Q: What does optB88-vdW give for TiAg2 (P6/mmm) (remark: doubtful: it includes the strain energy of another functional's geometry)?
A: The formation energy is 0.11 eV per atom.

Task: estimate the GGA-PBEsol result for BiMoN₃ (Cmcm) (at the lattice parameters of YMoN₃).
Answer: lowest optical-branch frequency at the BZ center (negative for an imaginary mode) -86.35 cm⁻¹